Calculated properties

At the transition-state theory on optB88-vdW//r²SCAN+rVV10 level, the reaction N-H* + Ru(EtCp)2 → N-Ru(EtCp)* + EtCpH (Ru(EtCp)2 = bis(ethylcyclopentadienyl)ruthenium) at a full inhibitor layer of hexafluoroacetylacetone (enol) (bound by Hhfac + NH2* → C5HO2F6* + NH3; 1.7 per nm²) on NH2/NH-terminated amorphous Si3N4 (4.3 NH2/nm², 4.3 NH/nm²) (at a gas pressure of 10 Pa, in a 1.16 nm² simulation cell) (remark: not checked against measurements; its edge-sharing tetrahedra may be unusually reactive; one patch of a glass that a learned potential made; the slab has a lower form; with estimated vibrations) shows a kB T² d ln k/dT for the reaction from the adsorbed state at 250 °C of 2.98 eV, a log10 of the rate constant from the adsorbed state in s⁻¹ at 250 °C of -15.8, a lg(k_rev/s⁻¹), T = 250 °C of 8.8, an Ea for desorption of the gaseous product (Arrhenius, 250 °C) of 1.34 eV, a log10(k_des/s⁻¹) of the gaseous product at 250 °C of 5.5 and a log10 γ (γ = reaction probability per collision) at 250 °C of -29.8.

At the transition-state theory on rev-vdW-DF2//r²SCAN+rVV10 level, the reaction C2H5O* + H2O → EtOH + OH* at a full inhibitor layer of ethanol (bound by EtOH + OH* → C2H5O* + H2O; 5.4 per nm²) on a-Al2O3 with a surface OH coverage of 7.2 per nm² (at a gas pressure of 10 Pa, in a 1.11 nm² simulation cell) (remark: r2SCAN+rVV10 missed its lab check on layers' densities and losses; one patch of a glass that a learned potential made; the reference surface relaxed to a lower form; the slab has a lower form) shows a kB T² d ln k/dT for the reaction from the adsorbed state at 250 °C of 0.74 eV, a log10 of the rate constant from the adsorbed state in s⁻¹ at 250 °C of 5.2, a lg(k_rev/s⁻¹), T = 250 °C of 12.6 and a log10 γ (γ = reaction probability per collision) at 250 °C of -4.6.

At the transition-state theory on HSE06-D3(BJ)//r²SCAN+rVV10 level, the reaction O-H* + HfCl4 → O-HfCl3* + HCl at a full inhibitor layer of pivalic acid (bound by tBuCOOH + OH* → C5H9O2* + H2O; 2.8 per nm²) on amorphous SiO2 with 4.1 OH per nm² (1.45 nm² cell, gas at 10 Pa) (remark: not checked against measurements; one patch of a glass that a learned potential made; the slab has a lower form; with estimated vibrations) shows a kB T² d ln k/dT for the reaction from the adsorbed state at 250 °C of 0.64 eV, a log10 of the rate constant from the adsorbed state in s⁻¹ at 250 °C of 6.9, a lg(k_rev/s⁻¹), T = 250 °C of 11.6 and a log10 γ (γ = reaction probability per collision) at 250 °C of -0.2.

According to transition-state theory on rev-vdW-DF2//r²SCAN+rVV10, the reaction O-H* + HfI4 → O-HfI3* + HI on a-HfO2 with a surface OH coverage of 6.7 per nm² (at a gas pressure of 10 Pa, in a 1.19 nm² simulation cell) (remark: this method missed its lab check on sticking probabilities; one patch of a glass that a learned potential made; with estimated vibrations) has a kB T² d ln k/dT for the reaction from the adsorbed state at 250 °C of 0.53 eV, a log10 of the rate constant from the adsorbed state in s⁻¹ at 250 °C of 7.3, a lg(k_rev/s⁻¹), T = 250 °C of 10.0 and a log10 γ (γ = reaction probability per collision) at 250 °C of 0.0.

At the transition-state theory on r²SCAN+rVV10 level, the reaction Hf(NMe2)4 → C8H23HfN4* + H* (by C-H scission; Hf(NMe2)4 = tetrakis(dimethylamido)hafnium) at a full inhibitor layer of acetic acid (bound by AcOH → C2H3O2* + ½ H2; 7.4 per nm²) on bare W(110) (1.48 nm² cell, gas at 10 Pa) (remark: not checked against measurements; the inhibitors move aside, over an unknown barrier; with estimated vibrations) shows a kB T² d ln k/dT for the reaction from the adsorbed state at 250 °C of 2.44 eV, a log10(A / s⁻¹) for the reaction from the adsorbed state at 250 °C of 8.5, a log10 of the rate constant from the adsorbed state in s⁻¹ at 250 °C of -15.0, a lg(k_rev/s⁻¹), T = 250 °C of 1.7 and a log10 γ (γ = reaction probability per collision) at 250 °C of -29.3.

At the transition-state theory on rev-vdW-DF2//r²SCAN+rVV10 level, the reaction HfCp(NMe2)3 → C11H22HfN3* + H* (by C-H scission; HfCp(NMe2)3 = (cyclopentadienyl)tris(dimethylamido)hafnium) at a full inhibitor layer of 1,3-dimethylimidazol-2-ylidene (bound by IMe → C5H7N2* + ½ H2; 3.4 per nm²) on clean (111) surface of copper (at a gas pressure of 10 Pa, in a 1.48 nm² simulation cell) (remark: not checked against measurements; the inhibitors move aside, over an unknown barrier; with estimated vibrations) shows a kB T² d ln k/dT for the reaction from the adsorbed state at 250 °C of 1.82 eV, a log10 of the rate constant from the adsorbed state in s⁻¹ at 250 °C of -4.8 and a log10 γ (γ = reaction probability per collision) at 250 °C of -18.2.

According to transition-state theory on optB88-vdW//r²SCAN+rVV10, the reaction HfCl4 → HfCl3* + Cl* at a full inhibitor layer of 3-hexyne (bound by hexyne → C6H9* + ½ H2; 3.2 per nm²) on clean (0001) surface of ruthenium (at a gas pressure of 10 Pa, in a 1.57 nm² simulation cell) (remark: not checked against measurements; an unconfirmed saddle; with estimated vibrations) has a kB T² d ln k/dT for the reaction from the adsorbed state at 250 °C of 1.20 eV, a log10 of the rate constant from the adsorbed state in s⁻¹ at 250 °C of 0.4, a lg(k_rev/s⁻¹), T = 250 °C of 8.5 and a log10(r_fwd / s⁻¹) per site at 250 °C, reverse reaction neglected of -7.5.

At the transition-state theory on optB88-vdW//r²SCAN+rVV10 level, the reaction MoCl5 → MoCl4* + Cl* at a full inhibitor layer of butanal (bound by butanal → C4H7O* + ½ H2; 5.9 per nm²), less one molecule per cell, on clean (110) surface of molybdenum (at a gas pressure of 10 Pa, in a 1.54 nm² simulation cell) (remark: not checked against measurements; each molecule is taken to wait as the bound ion; from a constrained structure, not a true saddle; the adsorbed precursor is ionized, so this holds only at about one per cell; the inhibitors move aside, over an unknown barrier; the top may be a constrained point on the way into the layer; with estimated vibrations) shows a kB T² d ln k/dT for the reaction from the adsorbed state at 400 °C of 1.46 eV, a log10 of the rate constant from the adsorbed state in s⁻¹ at 400 °C of 1.4 and a log10(r_fwd / s⁻¹) per site at 400 °C, reverse reaction neglected of 0.0.

According to transition-state theory on optB88-vdW//r²SCAN+rVV10, the reaction O-H* + TiCl4 → O-TiCl3* + HCl at a full inhibitor layer of aniline (bound by aniline + OH* → C6H6N* + H2O; 2.7 per nm²), less one molecule per cell, on a-TiO2 with a surface OH coverage of 4.1 per nm² (at a gas pressure of 10 Pa, in a 1.46 nm² simulation cell) (remark: not checked against measurements; one patch of a glass that a learned potential made; with estimated vibrations) has a kB T² d ln k/dT for the reaction from the adsorbed state at 250 °C of 0.94 eV, a log10 of the rate constant from the adsorbed state in s⁻¹ at 250 °C of 4.0, a lg(k_rev/s⁻¹), T = 250 °C of 11.3, an Ea for desorption of the gaseous product (Arrhenius, 250 °C) of 0.32 eV, a log10(k_des/s⁻¹) of the gaseous product at 250 °C of 12.1 and a log10 γ (γ = reaction probability per collision) at 250 °C of 0.0.